Q: What does MACE-MPA-0 (machine-learned potential) give for TiNb2Mo3 (No. 65)?
A: The shear modulus (Hill average) is 50.12 GPa, the Young's modulus (Hill average) is 139.3 GPa, the Poisson's ratio (Hill average) is 0.390, the longitudinal speed of sound in a polycrystal is 5.668 km/s, the transverse speed of sound in a polycrystal is 2.408 km/s and the elastic Debye temperature is 317.1 K.

Q: What does PET-MAD-S 1.6 (machine-learned potential) give for Nb4AuGaC2 (No. 187)?
A: The shear modulus (Hill average) is 76.33 GPa, the Young's modulus (Hill average) is 200.5 GPa, the elastic constant C11 is 263.2 GPa, the elastic constant C12 is 104.5 GPa, the elastic constant C13 is 150.4 GPa and the elastic constant C33 is 291.1 GPa.

Task: estimate the MACE-MPA-0 (machine-learned potential) result for SrIrSi (No. 129) (remark: doubtful: it relaxed to a cell whose proportions differ from the given one's by over 8%).
Answer: shear modulus (Hill average) 35.13 GPa, Young's modulus (Hill average) 81.21 GPa, elastic constant C11 156.6 GPa, elastic constant C12 41.21 GPa, elastic constant C13 17.96 GPa and elastic constant C33 24.45 GPa

Q: What does EAM (force field) give for Fe3NiCo2 (Cmmm) (remark: doubtful: it relaxed to a cell whose proportions differ from the given one's by over 8%)?
A: The shear modulus (Hill average) is 59.11 GPa, the Young's modulus (Hill average) is 158.6 GPa, the Poisson's ratio (Hill average) is 0.342, the longitudinal speed of sound in a polycrystal is 5.434 km/s, the transverse speed of sound in a polycrystal is 2.663 km/s and the elastic Debye temperature is 395.3 K.

Q: What does PET-MAD-S 1.6 (machine-learned potential) give for GaAlPBi (No. 25)?
A: The shear modulus (Hill average) is 31.23 GPa, the Young's modulus (Hill average) is 79.29 GPa, the Poisson's ratio (Hill average) is 0.269, the longitudinal speed of sound in a polycrystal is 4.270 km/s, the transverse speed of sound in a polycrystal is 2.400 km/s and the elastic Debye temperature is 269.1 K.

Task: estimate the DFT-PBEsol result for Hg8Se3Te5 (P3m1).
Answer: shear modulus (Hill average) 13.25 GPa, Young's modulus (Hill average) 36.15 GPa, elastic constant C11 62.62 GPa, elastic constant C12 38.60 GPa, elastic constant C13 30.26 GPa and elastic constant C33 75.13 GPa

Q: What does PET-OMAD-S (machine-learned potential) give for EuGe2-type calcium disilicide?
A: The shear modulus (Hill average) is 26.75 GPa, the Young's modulus (Hill average) is 69.48 GPa, the elastic constant C11 is 121.5 GPa, the elastic constant C12 is 59.51 GPa, the elastic constant C13 is 39.40 GPa and the elastic constant C33 is 54.65 GPa.

Task: estimate the PET-MAD-S 1.6+D3(BJ) (machine-learned potential) result for Sr2PtSe (No. 123).
Answer: shear modulus (Hill average) 27.46 GPa, Young's modulus (Hill average) 68.79 GPa, elastic constant C11 85.58 GPa, elastic constant C12 43.42 GPa, elastic constant C13 13.61 GPa and elastic constant C33 104.8 GPa

Q: What does PET-MAD-S 1.6 (machine-learned potential) give for KNaO6At2 (No. 146)?
A: The shear modulus (Hill average) is 18.67 GPa, the Young's modulus (Hill average) is 49.19 GPa, the highest zone-centre vibration of the computed cell is 647.7 cm⁻¹, the energy of mixing from KO3At and NaO3At in the R3c structure is 5.542 meV/atom, the Poisson's ratio (Hill average) is 0.317 and the longitudinal speed of sound in a polycrystal is 3.470 km/s.

Q: What does DFT-PBEsol give for SrP4 (No. 14)?
A: The shear modulus (Hill average) is 17.40 GPa, the Young's modulus (Hill average) is 46.29 GPa, the Poisson's ratio (Hill average) is 0.330, the longitudinal speed of sound in a polycrystal is 4.918 km/s, the transverse speed of sound in a polycrystal is 2.475 km/s and the elastic Debye temperature is 283.6 K.

Q: What does PET-OMAD-S (machine-learned potential) give for Cd3HgS3Te (No. 160)?
A: The shear modulus (Hill average) is 15.31 GPa, the Young's modulus (Hill average) is 41.89 GPa, the elastic constant C11 is 78.38 GPa, the elastic constant C12 is 42.65 GPa, the elastic constant C13 is 37.85 GPa and the elastic constant C33 is 82.21 GPa.

Task: estimate the PET-OMAD-S (machine-learned potential) result for RhB (P63/mmc).
Answer: shear modulus (Hill average) 124.2 GPa, Young's modulus (Hill average) 325.9 GPa, elastic constant C11 465.9 GPa, elastic constant C12 225.5 GPa, elastic constant C13 212.7 GPa and elastic constant C33 387.0 GPa